Sr2SiN2F2 (P-3m1)
functional: DFT-PBEsol
lowest optical phonon frequency at Γ (imaginary shown as negative): 68.63 cm^-1
average ε_∞: 3.384
long-wavelength index of refraction (isotropic average): 1.839

Mn4Zn3GaSi4 (Amm2)
functional: DFT-PBEsol
lowest optical phonon frequency at Γ (imaginary shown as negative): 111.0 cm^-1

cubic PtCu2Al (F-43m)
functional: HSE12s
lowest optical phonon frequency at Γ (imaginary shown as negative): 128.2 cm^-1

monoclinic BSH (P2_1/m), keeping the BSF lattice
functional: vdW-DF3-opt1
lowest optical phonon frequency at Γ (imaginary shown as negative): 76.89 cm^-1

Pb3Sn3Se2Te4 (C2/m)
functional: PET-MAD-S 1.6 (machine-learned potential)
lowest optical phonon frequency at Γ (imaginary shown as negative): 15.32 cm^-1

trigonal ZrNbMoN3 (P-3m1)
functional: SevenNet-l3i5 (machine-learned potential)
lowest optical phonon frequency at Γ (imaginary shown as negative): -200.4 cm^-1

V2MoO8 (Cmm2), -1% biaxial strain in the (001) plane
functional: DFT-r2SCAN
lowest optical phonon frequency at Γ (imaginary shown as negative): -121.0 cm^-1
average ε_∞: 5.420
long-wavelength index of refraction (isotropic average): 2.328

cubic RhAsSe (P2_13), biaxial ε_∥ = +1.5%, (111) plane
functional: DFT-PBEsol
lowest optical phonon frequency at Γ (imaginary shown as negative): 120.9 cm^-1
average ε_∞: 21.74
long-wavelength index of refraction (isotropic average): 4.663

hexagonal Eu2Cu2SiGe (P-6m2), keeping the Ca2Cu2SiGe lattice
functional: DFT-HSE06
remark: doubtful: it relaxed to a cell whose proportions differ from the given one's by over 8%
lowest optical phonon frequency at Γ (imaginary shown as negative): 77.10 cm^-1

orthorhombic TaMoIr2 (Pmmm)
functional: MACE-MPA-0 (machine-learned potential)
lowest optical phonon frequency at Γ (imaginary shown as negative): 77.11 cm^-1

tetragonal Au2AgZn (P4/mmm), under 12 GPa
functional: DFT-PBEsol
lowest optical phonon frequency at Γ (imaginary shown as negative): 79.63 cm^-1

orthorhombic Hf2ZrN (Immm)
functional: DFT-HSE06
lowest optical phonon frequency at Γ (imaginary shown as negative): 120.9 cm^-1

cubic Ba4O3 (P-43m), +3.6% biaxial strain parallel to (111), zero out-of-plane strain
functional: MACE-MPA-0 (machine-learned potential)
lowest optical phonon frequency at Γ (imaginary shown as negative): 69.59 cm^-1

monoclinic Al2Se2ClBr (Cm)
functional: BLYP+D3
lowest optical phonon frequency at Γ (imaginary shown as negative): 37.25 cm^-1

Cs2CuInCl6 (Fm-3m)
functional: PET-OMAD-S (machine-learned potential)
lowest optical phonon frequency at Γ (imaginary shown as negative): 53.95 cm^-1

rhombohedral GaAl2B2Sb5 (R3m), uniaxial strain ε = -1.5% along [0001]
functional: DFT-r2SCAN
lowest optical phonon frequency at Γ (imaginary shown as negative): 39.09 cm^-1

trigonal KMgPCl6 (P312), biaxial ε_∥ = +3.6%, (10-10) plane
functional: DFT-PBEsol
lowest optical phonon frequency at Γ (imaginary shown as negative): 51.73 cm^-1
average ε_∞: 3.155
long-wavelength index of refraction (isotropic average): 1.776

Ga2PN (P4/mmm)
functional: DFT-r2SCAN
lowest optical phonon frequency at Γ (imaginary shown as negative): -255.2 cm^-1

tetragonal Mg3Zr2Ru (P4/mmm)
functional: DFT-PBEsol
lowest optical phonon frequency at Γ (imaginary shown as negative): 43.50 cm^-1

hexagonal NaCdP (P-6m2)
functional: PET-OMat-S (machine-learned potential)
lowest optical phonon frequency at Γ (imaginary shown as negative): 47.26 cm^-1

trirutile MgBi2O6, +1% biaxial strain parallel to (001), zero out-of-plane strain
functional: DFT-PBEsol
lowest optical phonon frequency at Γ (imaginary shown as negative): 65.17 cm^-1

2H-SnS2 (P-3m1), +1.6% biaxial strain in the (10-10) plane, other dimensions held
functional: DFT (LDA)
lowest optical phonon frequency at Γ (imaginary shown as negative): 193.0 cm^-1

tetragonal MgZnTe2 (I-42d)
functional: DFT-PBEsol
lowest optical phonon frequency at Γ (imaginary shown as negative): 50.69 cm^-1
direction-averaged lattice contribution to the thermal conductivity at 300 K: 9.520 W m⁻¹ K⁻¹
300 K lattice thermal conductivity (LTC) transverse to the c axis: 9.204 W m⁻¹ K⁻¹
κ_L along the c axis at 300 K: 10.15 W m⁻¹ K⁻¹
κ_l,avg (300 K, no isotope scattering): 9.802 W m⁻¹ K⁻¹

cubic CaAgRhH6 (F-43m), uniaxial strain ε = +1.5% along [001]
functional: DFT-r2SCAN
lowest optical phonon frequency at Γ (imaginary shown as negative): 15.23 cm^-1
average ε_∞: 5.070
long-wavelength index of refraction (isotropic average): 2.252
Δn (n_e − n_o): 0.008

Ba2CoGa (R3m), +1% uniaxial strain along [11-20]
functional: rev-vdW-DF2
lowest optical phonon frequency at Γ (imaginary shown as negative): 37.63 cm^-1

SnSTe (R-3m), on the lattice of TiSTe
functional: rVV10
lowest optical phonon frequency at Γ (imaginary shown as negative): 39.52 cm^-1

orthorhombic aluminium(II) oxide (AlO) (Immm)
functional: DFT-r2SCAN
lowest optical phonon frequency at Γ (imaginary shown as negative): 338.3 cm^-1
direction-averaged lattice contribution to the thermal conductivity at 300 K: 49.64 W m⁻¹ K⁻¹
κ_l,avg (300 K, no isotope scattering): 49.67 W m⁻¹ K⁻¹

cubic potassium metatantalate
functional: DFT (LDA)
remark: doubtful
lowest optical phonon frequency at Γ (imaginary shown as negative): 114.0 cm^-1

hexagonal NaLuO2 (P6_3/mmc), uniaxial strain ε = -2% along [1-100]
functional: DFT-PBEsol
lowest optical phonon frequency at Γ (imaginary shown as negative): 32.37 cm^-1
average ε_∞: 3.733
long-wavelength index of refraction (isotropic average): 1.932

monoclinic Sr4GeTeI2 (P2/m), uniaxial strain ε = -1.5% along [100]
functional: DFT-r2SCAN
lowest optical phonon frequency at Γ (imaginary shown as negative): 39.91 cm^-1

orthorhombic Nb5Pt (Cmmm)
functional: DFT-PBEsol
lowest optical phonon frequency at Γ (imaginary shown as negative): 95.49 cm^-1

rhombohedral GaAl3P2Sb2 (R3m), +2.4% shear deformation between [11-20] and [1-100]
functional: DFT-r2SCAN
lowest optical phonon frequency at Γ (imaginary shown as negative): 46.13 cm^-1